DFT results

crystal	symmetry	system	functional	result
Cs₂Rb₅CuF₉	C2/m, No. 12	-	r2SCAN	volumetric mass density 4.10 g/cm^3; E_coh 3.67 eV atom⁻¹
RbTaF₆ (rubidium hexafluorotantalate)	R3̄, No. 148	-	GW (G0W0@r2SCAN)	calculated E_gap 11.1 eV
Sr₃SeCl₄	P2₁/m, No. 11	-	PBE	calculated E_gap 3.7 eV
HgCdSe2	P-4m2	-	r2SCAN	volumetric mass density 6.70 g/cm^3; decomposition energy (negative if stable) 7 meV/atom; E_coh 2.15 eV atom⁻¹
TlFeSe₂	P3m1, No. 156	-	r2SCAN	net spin moment 0.0 Bohr magnetons per atom
TlAgSe	P4/nmm	temperature: 300, doping: 20	a constant relaxation time in r2SCAN with spin-orbit coupling	Seebeck coefficient at 300 K and an electron concentration of 10²⁰ cm⁻³ in the constant relaxation time approximation -81 μV K⁻¹; Seebeck coefficient at 300 K and a hole concentration of 10²⁰ cm⁻³ in the constant relaxation time approximation 253 μV K⁻¹
NbV	Fd3̄m, No. 227	-	PBE	heat of formation 0.1 eV atom⁻¹
AgCdSi3As5	P1	-	r2SCAN	atomic volume 23 Å3/atom
CuRhF₆	R3̄, No. 148	-	r2SCAN	atomic volume 11 Å3/atom
LiEuBi	Pnma, No. 62	-	r2SCAN	heat of formation -1.0 eV atom⁻¹
La4NiMn3O12	R-3	-	r2SCAN+U	largest site-resolved magnetic moment 3.81 Bohr magnetons; magnetic polarization J 0.64 T; energy gain of the FM state over the most stable alternative spin configuration 20 meV per magnetic atom
Fe₄Ta₂O₉	C2, No. 5	-	r2SCAN	net spin moment 0.0 Bohr magnetons per atom
cubic perovskite RbPaO₃	-	temperature: 1200	PET-MAD corrected by r2SCAN, by classical dynamics at 300 K	coefficient of linear thermal expansion (CLTE) at 300 K from MD simulations using a DFT-corrected machine-learning potential 6.2 ppm/°C
Bi₃SBr₇	P3m1, No. 156	-	HSE06	calculated E_gap 3.0 eV
CsF₃ (cesium trifluoride)	Pnnm, No. 58	-	B3LYP	atomic volume 27 Å3/atom
LiSbO₃ (lithium antimonate)	C2/m, No. 12	-	r2SCAN	volumetric mass density 5.06 g/cm^3; decomposition energy (negative if stable) 16 meV/atom; E_coh 4.37 eV atom⁻¹